First-principles data

1. individual Ag atom on the (110) surface of Cu: GGA-PBEsol (remark: the same calculation in r2SCAN+rVV10 missed its lab check on metal adatoms) adsorption energy relative to the free atom (negative = bound) -3.026 eV